Calculated properties

Crystal & Space group & Case & Method & Remark & Result \\
\hline
Mg2ZrTiO6 & I4mm & - & GGA-PBEsol & doubtful & hole mass (harmonic mean over directions) 1.409 m_e \\
orthorhombic BST50 (BaSrTi$_2$O$_6$) & Amm2 & [001] axis strained uniaxially by +1.5% & GGA-PBEsol & doubtful & hole mass (harmonic mean over directions) 1.266 m_e \\
β-yttrium disilicate & - & - & GGA-PBEsol & - & hole mass (harmonic mean over directions) 2.489 m_e \\
trigonal CO$_8$Si$_2$Sn & P3m1 & - & GGA-PBEsol & doubtful & hole mass (harmonic mean over directions) 2.437 m_e \\
orthorhombic AsO$_4$Ta & Cmmm & - & GLLB-SC & - & hole mass (harmonic mean over directions) 1.766 m_e \\
rhombohedral Bi2FeAlO6 & R-3 & ε_biax = -1% in the (0001) plane & GGA-PBEsol & doubtful & hole mass (harmonic mean over directions) 3.447 m_e \\
CsNaF2 & R-3m & - & WC & doubtful & hole mass (harmonic mean over directions) 2.161 m_e \\
indium monosulfide (InS) & - & two-dimensional structure, in-plane uniaxial ε = +3.2%, ⊥ shortest lattice translation, other dimensions kept constant & DFT-LDA & doubtful & hole mass (harmonic mean over directions) 3.571 m_e \\
rhombohedral CdCs$_2$O$_6$SSe & R3m & - & LAK & doubtful & hole mass (harmonic mean over directions) 7.611 m_e \\
smithsonite (ZnCO3) & R-3c & +0.75% biaxial strain in the (0001) plane & GGA-PBEsol & - & hole mass (harmonic mean over directions) 1.652 m_e; energy relative to the unstrained cell 0.825 meV/atom; mean in-plane stress, positive in tension 2.136 GPa \\
AsBi$_2$SbSe$_3$Te$_3$ & - & two-dimensional structure, biaxial in-plane strain ε = +2% & r2SCAN+SOC & doubtful & hole mass (harmonic mean over directions) 0.558 m_e \\
Li4ZrS3O & Cmc21 & - & GGA-PBEsol & - & hole mass (harmonic mean over directions) 1.182 m_e \\